DFT-r2SCAN predicts that Sc2Ni2Ga [C2/c] has a σ_abs/V for a small spherical nanoparticle in water at λ = 400–700 nm of 17 μm²/μm³ and a σ_abs/V for a small spherical nanoparticle in water at λ = 700–1350 nm of 5.3 μm²/μm³.